DFT results

With r2SCAN+rVV10 with HSE06 band edges, we obtain for a MoO₃(100)/Si(110) junction, fit 4 a valence band offset Ev(MoO₃) − Ev(Si) of -2.68 eV and a conduction band offset Ec(MoO₃) − Ec(Si) of -0.588 eV.

With r2SCAN+rVV10 with HSE06 band edges, we obtain for corundum-structured Ga₂O₃(011̄2) with a Re(0001) overlayer a Schottky barrier to the conduction band of 1.22 eV.